First-principles data

compound	system	method	remark	log10(equilibrium coverage) of the molecularly adsorbed species at 250 °C, as a fraction of sites and with reactions neglected
a-SiO2 with a surface OH coverage of 4.1 per nm²	methylsilane adsorbed, 10 Pa gas pressure, 1.45 nm² cell	transition-state theory on optB88-vdW//r²SCAN+rVV10	not checked against measurements; one patch of a glass that a learned potential made; the slab has a lower form	-5.2